Calculated properties

[r²SCAN] a-InGaZnO4 at a low density of 5.24 g/cm³, Zn atom (neighbours O at 1.87, 1.95 and 1.96 Å; nearest metal Ga at 3.10 Å), no defects, quench #3 (remark: not checked against measurements; a learned potential made the glass): initial-state Zn 1s binding-energy shift (relative to its element's mean in the defect-free film) = 0.80 eV